Simulation summary

With BEEF-vdW, we obtain for GaNiSrZn (space group R3m, rhombohedral) a heat of formation of -0.3 eV/atom.